PBE0-D3(BJ)//ωB97X-D3(BJ) gives the gas-phase reaction CoCp(CO)2 + SiH(NH2)3 → CoH(CO)2 + Si(NH2)3(cyclo[CHCHCHCHCH]) (second reactant: a molecular model of a hydride on nitride; surface modeled: silicon nitride) (remark: not checked against measurements; the saddle lies below the separated products; another of the model's groups binds in the highest saddle, which may lie too low) a ΔH‡(298 K) relative to separated reactants on the triplet surface of 111.7 kJ mol⁻¹. transition-state theory on optB88-vdW//r2SCAN+rVV10 gives the reaction WCl5 → WCl4* + Cl* at a full inhibitor layer of acetic acid (bound by AcOH → C2H3O2* + ½ H2; 7.4 per nm²), less one molecule per cell, on clean W(110) surface (1.48 nm² cell, gas at 10 Pa) (remark: not checked against measurements; each molecule is taken to wait as the bound ion; the adsorbed precursor is ionized, so this holds only at about one per cell; the inhibitors move aside, over an unknown barrier; the product can fall back, so it assumes a further step that takes 1 s; with estimated vibrations) a log10 of the net turnover frequency in s⁻¹ at 250 °C, neglecting competing reactions of -10.8, a log10 of the net turnover frequency in s⁻¹ at 400 °C, neglecting competing reactions of -11.4 and a log10 of the net turnover frequency in s⁻¹ at 550 °C, neglecting competing reactions of -11.8. RPBE ΔSCF on r2SCAN+rVV10 geometries gives a surface Ir atom (bonded to 9 Ir, and to I and Hf of the adsorbate; 1.2 Å below the adsorbate-free surface's top heavy atom) beside intact adsorbed HfI4 on Ir(111), with a quarter layer of O in fcc hollows (2×2) (coverage 0.98 per nm²) (remark: its lab check passed, but had no case like this; partly dissociated, with a bond stretched by over 18%; at best metastable, as a reacted form is lower; a bond of the surface opens) an Ir 4f7/2 binding energy (referenced to the Fermi level, calibrated to one measured line) of 60.51 eV and a binding energy offset of the iridium 4f7/2 photoemission peak from the substrate's own peak of -0.29 eV. PBEsol gives bcc Rb (r2SCAN structure) a ballistic conductance per unit area across the (001) plane of 0.285 ×10¹⁵ S/m², a ballistic conductance per unit area across the (110) plane of 0.283 ×10¹⁵ S/m² and a ballistic conductance per unit area across the (111) plane of 0.286 ×10¹⁵ S/m². r2SCAN+rVV10 gives In-doped wurtzite AlN with In on 8.33% of cation sites (stress-free, one quasi-random Al44In4N48 cell) (remark: this method missed its lab check) an ε∞,⊥ of 4.38 and a high-frequency dielectric constant parallel to the c axis of 4.58. PBE0-D3(BJ)//ωB97X-D3(BJ) predicts that the unimolecular gas-phase decomposition of Al(SiCl3)Cl2 to AlCl2 + SiCl3 (remark: not checked against measurements) has a bond cleavage energy at 0 K of 2.88 eV. LDA gives beryllium-doped ZnO, hexagonal BN-like polymorph with planarity enforced, 33.3% cation-site doping (stress-free, one quasi-random Zn32Be16O48 cell) (remark: not checked against measurements) an energy referenced to the wurtzite polymorph of 222.9 meV per formula unit. LDA gives Ruddlesden-Popper-type Ba3Ti2O7 (stress-free, space group Fmm2, the ideal Ruddlesden-Popper cell's axes a ≤ b) (remark: not checked against measurements; functionals disagree on how polar it is) an average Ti polar off-centering along a of 0.039 Å, an average b-axis polar displacement of titanium atoms of 0.039 Å and an average Ti polar off-centering along c of 0.000 Å. r2SCAN-D4//ωB97X-D3(BJ) predicts that the ionizing collision of an electron with a free GeH2F molecule producing GeH2 + F⁺ + 2e (remark: not checked against measurements) has an Eth (thermochemical, 0 K) of 21.94 eV. DD-PBE0 predicts that O_i in amorphous InGaZnO4 (at a site where it rests at charge 0 as a peroxide ion, with O bonded to Ga at 1.98 Å, Zn at 2.23 Å, In at 2.25 Å, and O bonded to Ga at 1.97 Å, Zn at 2.43 Å) (remark: a learned potential made the glass; not checked against measurements, and a related check on crystals missed; a single hole may be bound too weakly; one site in one model) has a correlation energy U of -0.26 eV. PBEsol on rescaled r2SCAN geometries predicts that a freestanding 1.75-nm-thick (110)-oriented thin film of Rh (Fm-3m) (13 atomic layers) (remark: this method missed its lab check on elements' work functions) has a workfunction ϕ of 4.77 eV. scalar-relativistic r2SCAN predicts that an isolated pair of neutral S and Fe atoms (lowest electronic state found, spin-unrestricted) has a total spin squared ⟨S²⟩ at an interatomic distance of 0.2 Å of 0.00, a total spin squared ⟨S²⟩ at an interatomic distance of 0.25 Å of 2.01, a total spin squared ⟨S²⟩ at an interatomic distance of 0.3 Å of 2.01, a total spin squared ⟨S²⟩ at an interatomic distance of 0.35 Å of 2.01, a total spin squared ⟨S²⟩ at an interatomic distance of 0.4 Å of 2.00 and a total spin squared ⟨S²⟩ at an interatomic distance of 0.45 Å of 0.00. PBE0-D3(BJ)//ωB97X-D3(BJ) predicts that the gas-phase ion-pair formation e⁻ + BH(PH3) → B(PH3)⁺ + H⁻ + e⁻ (remark: not checked against measurements) has an Eth (thermochemical, 0 K) of 10.46 eV. r2SCAN+rVV10 gives a free-standing 2H-MoS2 monolayer containing F_S next to V_S in the opposite S sublayer (remark: not checked against measurements) a ΔHf of the neutral defect from F2 gas and α-S of 2.00 eV. rev-vdW-DF2 gives the loss of one H atom from adsorbed HCOOH to the Ru(10-11) surface, leaving COOH* and H* a C–H distance in the transition state, breaking bond of 1.34 Å, a ν_imag of the transition state (magnitude, slab frozen) of 182 cm⁻¹, a net QTAIM charge on the adsorbate in the transition state of -0.67 e and a ZPVE correction to the forward barrier height of -0.12 eV. r2SCAN-D4//ωB97X-D3(BJ) gives the gas-phase dissociative ionization e⁻ + GeH3(NHMe) → GeH3 + NHMe⁺ (rearranged) + 2 e⁻ (remark: not checked against measurements) an Eth (thermochemical, 0 K) of 9.18 eV.